Calculated properties

Q: What does RPBE + harmonic transition-state theory on rescaled r2SCAN geometries and vibrations give for interstitial N diffusion in RuTi (No. 221) (remark: not checked against measurements)?
A: The log10 of the diffusion coefficient in m²/s at 100 °C is -31.0, the log10 of the diffusion coefficient in m²/s at 400 °C is -20.0, the log10 of the diffusion coefficient in m²/s at 800 °C is -15.0, the activation energy for diffusion from the Arrhenius slope at 400 °C is 1.81 eV and the log₁₀[D₀/(m² s⁻¹)] at 400 °C is -6.5.

Task: estimate the r2SCAN+rVV10 result for a neutral Ca atom on Al's site in AlN(11-20) (clean surface) (simulation cell of area 1.07 nm²) (remark: includes a rearrangement of the surface; its k-points omit Γ, so the gap may be too wide).
Answer: slab HOMO vs. E_vac with calcium in the top atomic layer -4.84 eV, LUS of the slab with Ca in the top atomic layer vs. E_vac -4.07 eV, E_HOMO − E_vac of the slab with Ca in the second atomic layer -5.85 eV and lowest unoccupied state of the slab with Ca in the second layer from the surface, relative to E_vac -4.66 eV

Task: estimate the r2SCAN on HSE06 geometries result for a complex of Ti substituting for Si and P substituting for Si in beta-silicon nitride (No. 176) (charge 0, spin 1/2, about C1 symmetry, nucleus: N with 3 Si at 1.74 to 1.76 Å, 3.16 Å from the atom with the most spin).
Answer: ¹⁴N nuclear quadrupole coupling constant -2.27 MHz and site spin magnetisation (Voronoi-cell integration) 0.019 electrons

Q: What does rev-vdW-DF2 give for the reaction SiH* → H* + Si* on Si/Ti-terminated Ti5Si3(0001) (remark: not checked against measurements; the program warned about an electronic state)?
A: The reaction energy at infinite separation of the adsorbed species is -0.90 eV.

Q: What does r²SCAN give for P substituting for O in alpha-gallium oxide (relaxed off-site P, interstitial–vacancy-like configuration, defect charge +5)?
A: The distance r(P–O) to the 2 nearest O atoms adjacent to P or to its site before relaxation is 1.54 Å, the longitudinal force constant between P and each of the 2 nearest O atoms neighboring it or its starting site is 34.8 eV/Å², the distance r(P–Ga) to the 2 nearest Ga atoms adjacent to P or to its site before relaxation is 2.91 Å, the longitudinal force constant between P and each of the 2 nearest Ga atoms neighboring it or its starting site is 2.6 eV/Å², the interatomic distance between P and the 3rd through 4th nearest of the gallium atoms neighboring it or its unrelaxed position is 3.07 Å and the stretching constant k(P–Ga) for the 3rd–4th nearest Ga among atoms neighboring P or its starting site is 1.4 eV/Å².

Task: estimate the r2SCAN+rVV10//rev-vdW-DF2 result for AlH2(pentane-2,4-dionate) adsorbed on Al-terminated NiAl(100) (acac: acetylacetonate) (remark: the same calculation in rev-vdW-DF2 missed its lab check; a bond is so stretched that an adsorbate may be little more than its pieces).
Answer: E_ad (negative = bound) -4.03 eV and E_f (vs. Al(s), CH4(g), H2O(g), H2(g)) 0.90 eV

Q: What does r2SCAN+rVV10 give for reconstructed SrO-terminated tetragonal SrTiO3(001) after hydroxylation, with bridging OH on two Sr and lattice OH, carrying 5.0 adsorbed HF per nm² (cell area 1.21 nm²) (remark: a rebuilt layer, which a real surface needn't reach)?
A: The average Bader charge before modification on lifted surface O bonded to 1 added H is -1.41 e, the mean Bader charge of lifted surface O bonded to 1 H from the added atoms, after modification is -1.24 e, the O–Sr bond length before modification, averaged over the intact back bonds of raised surface O bonded to 1 added H is 2.532 Å and the final mean length of the O–Sr back bonds that survive modification, for surface O lifted and bonded to 1 added H is 2.775 Å.

Q: What does HSE06 give for interstitial hydrogen near the interfaces of a ZrO2/SiO2 bilayer dielectric on Si(001) (1.3 Å into the amorphous SiO2 from interface 1, the upper (001) face of Si against SiO2, bonded to 1 O at charge +1, bonded to 1 Si at charge -1) (remark: one site in one model; its rebonding leaves an atom further out short of a bond; not converged with the cell's size; its depth differs with its charge; this method missed its lab check)?
A: The effective correlation energy U_eff at charge state 0 is 0.11 eV.

Q: What does HSE06 ΔSCF on r2SCAN geometries give for a complex of the H interstitial and Zn substituting for Cu in cuprite cuprous oxide (charge 0, atom: Cu with 2 O at 1.88 to 1.90 Å and 1 H at 1.94 Å, 1.9 Å from the defect) (remark: such values missed their lab check, which had only other elements)?
A: The ΔBE(Cu 2p) vs. defect-free bulk is -0.46 eV.

Task: estimate the r2SCAN on HSE06 geometries result for a complex of a Ga-on-As antisite defect and C substituting for As in gallium arsenide (GaAs) (q = 0, S = 1/2, approximate Cs symmetry) (remark: probably depends on the cell's size).
Answer: spin population summed over all As atoms 0.44 electrons, spin population summed over all C atoms 0.00 electrons and spin population summed over all Ga atoms 0.56 electrons

Q: What does r2SCAN on HSE06 geometries give for a complex of Ge substituting for Zr and Ge substituting for Zr in m-zirconia (charge -1, spin 1/2, about C1 symmetry, nucleus: O with 1 Ge at 1.84 Å and 2 Zr at 2.07 to 2.15 Å, 1.84 Å from the atom with the most spin) (remark: this charge is never the stable one; in a test radical the isotropic part was over 25% off the all-electron value)?
A: The isotropic ¹⁷O hyperfine constant A_iso is -50.9 MHz and the anisotropic ¹⁷O hyperfine coupling constant b (A∥ = a + 2b) is -13.9 MHz.

Task: estimate the TASK on r2SCAN geometries result for cubic SrTiO3 (Pm-3m) with Ta at 12.5% of the Ti positions and a dopant density of 2.1 × 10²¹ /cm³ (periodic dopants in charge state q = 0, undoped lattice parameters from r2SCAN, w/o SOC) (remark: not checked against measurements; forms that distort the whole host were lower).
Answer: projection of the CBM state onto Ta 8.8 % and CBM spin splitting (minority − majority) 0.047 eV

Q: What does r2SCAN+rVV10 give for Al substituting for Pb in galena (lead sulfide)?
A: The minimum Al–S interatomic distance in charge state +1 is 2.27 Å and the magnitude of the Al displacement from its lattice site for defect charge +1 is 0.64 Å.

Task: estimate the r2SCAN+rVV10 result for a top Hf atom (originally bonded to 6 F) carrying 2 C2H5 (the surface has 2 F fewer) on HfF4(-111) (cell area 1.78 nm²).
Answer: net Bader charge on the Hf atom 2.60 e, total net charge on the ligands (Bader) -0.98 e, outward atomic displacement of Hf 0.02 Å, shortest Hf-surface bond distance, d_min 2.07 Å and N_b(Hf–surface), remaining 4

Task: estimate the PBEsol on HSE06 geometries result for Pt substituting for Al in aluminum nitride (AlN) (charge +2, spin 1/2, about Cs symmetry, nucleus: Al with 4 N at 1.86 to 1.95 Å, 3.23 Å from the atom with the most spin, mean of 2 alike) (remark: the isotropic part lacks core polarization).
Answer: ²⁷Al isotropic hyperfine coupling constant 16.9 MHz and ²⁷Al anisotropic hyperfine constant b (A∥ = a + 2b) 1.84 MHz

Task: estimate the r²SCAN result for the recoil ejection of HfF5 from the surface of fluorinated monoclinic HfO2(-111) surface with 18.3 F atoms per nm² (HfF5 incl. shared ligands, outward surface-normal kick, 3 Hf-O, 7 F-Hf surface bonds, Hf 1.78 Å below the top atom, 1.31 nm² cell, 0 K).
Answer: mean Hf–O anchoring bond length, pre-kick 2.10 Å, mean F–Hf anchoring bond length, pre-kick 2.22 Å, mean hafnium-fluorine bond length within the group before the kick 2.20 Å, pre-recoil total Bader charge of the fragment -0.86 e, atoms-in-molecules (AIM) charge on the kicked Hf before the impulse 2.73 e and average Bader charge on the bonded Hf neighbours prior to recoil 2.70 e

Task: estimate the HSE06 on r2SCAN geometries result for an O atom (bonded to 1 In and 2 Zn; 3.90 Å from the defect) at interstitial H (charge +1; as a hydroxyl; nearest metals In at 2.5 Å, In at 2.6 Å, Ga at 2.6 Å, Zn at 2.7 Å and In at 2.7 Å) in amorphous multicomponent oxide with In, Ga and Zn cations in a mole ratio of 2:1:3 (remark: such values missed their lab check; a learned potential made the glass).
Answer: ¹⁷O quadrupolar coupling constant C_Q -3.64 MHz

Task: estimate the r2SCAN+rVV10 result for the band of the S-H stretch of hydrogen-bonded SH2 bonded to Zn (the higher in wavenumber of 2 such; one mode per cell) on ZB ZnS(110) at a coverage of 1 H2S per top-layer Zn (2/3 as H2S*, 1/3 as SH* + H*) (simulation cell of 1.2 nm²).
Answer: average length of the stretching bonds 1.374 Å, bond-parallel Cartesian force constant k_∥ between the two bonded atoms 18.7 eV/Å² and hydrogen-bonding distance r(H···S) 2.26 Å

Q: What does RPBE give for an ordered alloy formed by replacing 1 out of every 16 Ru atoms with Os in ruthenium (Ru) (No. 194) (electrically neutral P-6m2 cell of Ru15Os, tensile test along [0001], fully relaxed apart from the imposed strain)?
A: The σ_true (tension, ε = 1%) is 5.20 GPa, the σ_true (tension, ε = 2.5%) is 12.5 GPa, the σ_true (tension, ε = 5%) is 23.5 GPa, the σ_true (tension, ε = 7.5%) is 32.8 GPa, the σ_true (tension, ε = 8.8%) is 36.4 GPa and the σ_true (tension, ε = 10%) is 39.0 GPa.

Task: estimate the ωB97M-V//ωB97X-D3(BJ) result for the gas-phase oxidative-addition pathway from MoBr4 + CH4 to MoH(CH3)Br4 (remark: this method missed its lab check on activation energies; the saddle lies below the product).
Answer: singlet TS enthalpy relative to isolated reactants (T = 298 K) 220.7 kJ mol⁻¹

Task: estimate the DD-PBE0 + transition-state theory with r2SCAN prefactors result for O vacancy in amorphous In–Sc–O with a cation ratio In:Sc of 5:1 (mean value over the sites) (remark: a learned potential made the glass; not checked against measurements).
Answer: log10 rate constant (s⁻¹) at 100 °C for the lowest-barrier vacancy migration step, q = +2 4.7, log10 rate constant (s⁻¹) at 250 °C for the lowest-barrier vacancy migration step, q = +2 7.1 and log10 rate constant (s⁻¹) at 400 °C for the lowest-barrier vacancy migration step, q = +2 8.4

Task: estimate the r2SCAN+rVV10 on r2SCAN geometries result for an extra Sb atom in amorphous sp²-bonded BN (charge +1, Fermi level at mid-gap, mean over cells' lowest sites) (remark: not checked against measurements; the glass is a bond-switching model; the guest binds to a flaw of the glass in some cells; the glass settled further in some cells).
Answer: E_sol vs. bulk Sb 1.66 eV and solution energy with a gas-phase Sb atom as reference -1.13 eV

Q: What does HSE06-D3(BJ)//r2SCAN+rVV10 give for the etch step *Ga + *SbH2 + HF(g) → *Ga-F + SbH3(g) (HF turning SbH2 into SbH3; once the site has reacted with 2 HF) on clean GaSb(110) (cell area 1.58 nm²) (remark: not checked against measurements; a better way to the gas may need less; a higher saddle may lie on the way; the reference surface relaxed to a lower form)?
A: The overall activation barrier including product desorption (maximum energy increase from any state to a subsequent one) is 2.14 eV.

Q: What does RPBE at r2SCAN's lattice give for C on Al's site next to La on Al's site in α-Al2O3 (R-3c) (charge +2, C1 symmetry, local vibrational mode: the 2nd highest of 3) (remark: its lab check passed, but had no case like this)?
A: The ν_harm is 1379 cm^-1.

Task: estimate the optB88-vdW//rev-vdW-DF2 result for the reaction Ta(CH3O)3(NH2)* → Ta(CH3O)2(NH2)* + CH3O* on N-terminated ε-TaN(10-11) (remark: the same calculation in rev-vdW-DF2 missed its lab check).
Answer: intrinsic activation energy of the surface step, from the adsorbed reactant 0.78 eV

Q: What does r²SCAN give for an O atom (neighbours Ga at 1.93 Å (which has 5 O), Zn at 1.98 Å (4 O), In at 2.14 Å (6 O); 3.54 Å from the defect) at an O vacancy with one H 2.0 Å away (charge -1; as H on metal; the missing O was bonded to 1 In and 2 Ga; the metals nearest to the vacant site are In at 1.5 Å, Ga at 2.0 Å, Ga at 2.6 Å, Zn at 3.3 Å and Ga at 3.4 Å) in amorphous In-Ga-Zn oxide (In:Ga:Zn = 2:3:1) (remark: such values missed their lab check; a learned potential made the glass; it may ionize in a larger cell; metals trap two of the electrons, and in HSE06 such forms are almost never as stable as charge +1)?
A: The ¹⁷O quadrupolar coupling constant C_Q is -3.33 MHz and the EFG asymmetry parameter η is 0.38.

Q: What does binary-encounter-Bethe (BEB) theory on G0W0 levels//ωB97X-D3(BJ) give for gaseous SiHEt3 (name: triethylsilane) (remark: this method missed its lab check)?
A: The peak electron-impact TICS is 22.3 Å².

Q: What does ωB97M-V//ωB97X-D3(BJ) give for the abstraction reaction Zn(CH3)2 + Cl → Zn(CH2)(CH3) + HCl in the gas phase?
A: The Eckart tunnelling correction κ for the highest-energy TS at 100 °C is 1, the Eckart tunnelling correction κ for the highest-energy TS at 200 °C is 1, the Eckart tunnelling correction κ for the highest-energy TS at 300 °C is 1 and the Eckart tunnelling correction κ for the highest-energy TS at 400 °C is 1.

Task: estimate the r2SCAN molecular dynamics result for one impact of a neutral 5 eV H atom on F/Si(100)-(2×1) (two F per dimer, one on each atom) (incident along the surface normal, aim point 0.1 Å from the topmost Si, trajectory 0.59 Å from F (1.5 Å above the top) and 0.10 Å from a top Si, T = 0 K, depth measured down from the topmost host atom (negative above)) (remark: one trajectory, not a mean).
Answer: projectile depth at 0.3 fs -4.28 Å, projectile depth at 2.3 fs -3.65 Å, projectile depth at 4.4 fs -3.02 Å, projectile depth at 6.6 fs -2.39 Å, projectile depth at 9.1 fs -1.80 Å and projectile depth at 11.6 fs -1.44 Å

Q: What does optB88-vdW//rev-vdW-DF2 give for the reaction Pt(CH3)2(cod)* + O* → Pt(CH2)(CH3)(cod)* + OH* on Pt(111) (cod: 1,5-cyclooctadiene) (remark: the same calculation in rev-vdW-DF2 missed its lab check; a lower path, on which other bonds change too, may exist; a much lower path may exist)?
A: The activation barrier with respect to the separately adsorbed reactants is 1.61 eV.

Task: estimate the r2SCAN+rVV10 result for the reaction O-Zr(NEtMe)3* + H2O + H2O → O-Zr(NEtMe)2(OH)* + HNEtMe + H2O (co-reactant's ligand exchange; following O-H* + Zr(NEtMe)4 → O-Zr(NEtMe)3* + HNEtMe; the grafted Zr is bonded to one O and one OH of the surface) on low-cristobalite SiO2(101) carrying 4.9 single (Q³) SiOH groups per 100 Å² (simulation cell of area 1.63 nm²) (remark: other bonds change too).
Answer: TS bond length of the new H-O bond 1.44 Å, TS bond length of the new H-N bond 1.38 Å, TS bond length of the new Zr-O bond 2.28 Å, interatomic O-H distance at the TS for the shorter of two bonds that break 1.06 Å, interatomic O-H distance at the TS for the longer of two bonds that break 1.16 Å and saddle-point distance R(Zr···N) of the bond broken in the reaction 2.21 Å

Q: What does r2SCAN on HSE06 geometries give for Co on Si's site in zinc-blende SiGe (F-43m) (an ordered alloy, charge 0, spin 1/2, about C3v symmetry, nucleus: Ge with 4 Si at 2.39 to 2.40 Å, 6.05 Å from the atom with the most spin, mean of 3 alike) (remark: may be spin-contaminated; the isotropic part lacks core polarization)?
A: The a_iso(⁷³Ge) is -6.50 MHz and the ⁷³Ge anisotropic hf coupling A_aniso (A∥ = A_iso + 2A_aniso) is -0.92 MHz.